Computed values

crystal  symmetry  method  result  expt.
AcSbO$_4$  #88  DFT-r2SCAN  density 7.37 g/cm³; energy above competing phases 67 meV/atom; cohesive energy 5.43 eV/atom  -
EuPaS$_4$  #141  DFT-r2SCAN  density 6.06 g/cm³; energy above competing phases 66 meV/atom; cohesive energy 5.28 eV/atom  -
ordered Hf$_{0.5}$Ti$_{0.5}$O$_2$  #115  DFT-r2SCAN  density 7.68 g/cm³; cohesive energy 7.16 eV/atom  Hf0.5Ti0.5O2 (Pbcn): density 7.21 g/cm³
ThSi2-type barium digermanide  -  DFT-r2SCAN  density 5.55 g/cm³; energy above competing phases 49 meV/atom; cohesive energy 3.85 eV/atom; states at Fermi level 0.37 per eV per atom  density 5.6 g/cm³ (alpha-ThSi2 type, high-pressure phase, measured density)
Cs2K8U5O20  Pmmn  r2SCAN+rVV10  density 5.46 g/cm³; energy above competing phases 13 meV/atom; cohesive energy 5.60 eV/atom  -
1T-palladium ditelluride  -  DFT-PBEsol  density 8.38 g/cm³; states at Fermi level 0.48 per eV per atom  density 8.29 g/cm³ (CdI2 type, polycrystal)
Re3Ge3As4  Im-3m  DFT-r2SCAN  density 10.56 g/cm³; energy above competing phases 90 meV/atom; cohesive energy 4.57 eV/atom; states at Fermi level 0.31 per eV per atom  -
LiBa$_2$(BO$_3$)F$_2$  #26  DFT-r2SCAN  density 5.05 g/cm³; energy above competing phases 66 meV/atom; cohesive energy 5.68 eV/atom  -
Hf2CoCuSn2  P-4m2  DFT-r2SCAN  density 10.47 g/cm³; energy above competing phases -99 meV/atom; cohesive energy 5.09 eV/atom  -
CaPt$_2$Zn$_2$  #139  DFT-r2SCAN  density 10.02 g/cm³; energy above competing phases 47 meV/atom; cohesive energy 4.03 eV/atom; states at Fermi level 0.34 per eV per atom  -
ScVB$_4$  #191  DFT-r2SCAN  density 4.39 g/cm³; energy above competing phases -32 meV/atom; cohesive energy 6.46 eV/atom; states at Fermi level 0.21 per eV per atom  -
KC$_2$O$_3$F$_3$  #6  DFT-r2SCAN  density 2.02 g/cm³; energy above competing phases 24 meV/atom; cohesive energy 4.87 eV/atom  -